First-principles data

NiCo3Si4 in R3, rhombohedral by r2SCAN meta-GGA -> absorption of a small sphere in water (400 to 700 nm) 11 μm²/μm³, absorption of a small sphere in water (700 to 1350 nm) 4.6 μm²/μm³
Au4Pd3Ti in Immm, orthorhombic by r2SCAN meta-GGA -> absorption of a small sphere in water (400 to 700 nm) 12 μm²/μm³, absorption of a small sphere in water (700 to 1350 nm) 2.7 μm²/μm³
PtVTa2 in P4_2/mmc, tetragonal by r2SCAN meta-GGA -> absorption of a small sphere in water (400 to 700 nm) 11 μm²/μm³, absorption of a small sphere in water (700 to 1350 nm) 3.2 μm²/μm³
NbV2Mo in P4/mmm by r2SCAN meta-GGA -> absorption of a small sphere in water (400 to 700 nm) 10 μm²/μm³, absorption of a small sphere in water (700 to 1350 nm) 4.3 μm²/μm³
Pt8Y3Ca in P3m1, trigonal by r2SCAN meta-GGA -> absorption of a small sphere in water (400 to 700 nm) 14 μm²/μm³, absorption of a small sphere in water (700 to 1350 nm) 4.7 μm²/μm³
La2Pd4GeP3 in P4mm by r2SCAN meta-GGA -> absorption of a small sphere in water (400 to 700 nm) 17 μm²/μm³, absorption of a small sphere in water (700 to 1350 nm) 8.2 μm²/μm³
Zn5Mo4 in I4/mmm, tetragonal by r2SCAN meta-GGA -> absorption of a small sphere in water (400 to 700 nm) 9.6 μm²/μm³, absorption of a small sphere in water (700 to 1350 nm) 3.5 μm²/μm³
Ag3Ca2Sr in P4/mmm, tetragonal by r2SCAN meta-GGA -> absorption of a small sphere in water (400 to 700 nm) 39 μm²/μm³, absorption of a small sphere in water (700 to 1350 nm) 10 μm²/μm³
GaInMg in P-62m, hexagonal by r2SCAN meta-GGA -> absorption of a small sphere in water (400 to 700 nm) 5.7 μm²/μm³, absorption of a small sphere in water (700 to 1350 nm) 1.6 μm²/μm³
Cu15Mg2Y2 in R-3m, rhombohedral by r2SCAN meta-GGA -> absorption of a small sphere in water (400 to 700 nm) 24 μm²/μm³, absorption of a small sphere in water (700 to 1350 nm) 2.5 μm²/μm³
Mg6Y2La in P6/mmm, hexagonal by r2SCAN meta-GGA -> absorption of a small sphere in water (400 to 700 nm) 20 μm²/μm³, absorption of a small sphere in water (700 to 1350 nm) 5.4 μm²/μm³
In2ZnAg6 in P4_2/mnm, tetragonal by r2SCAN meta-GGA -> absorption of a small sphere in water (400 to 700 nm) 17 μm²/μm³, absorption of a small sphere in water (700 to 1350 nm) 2.1 μm²/μm³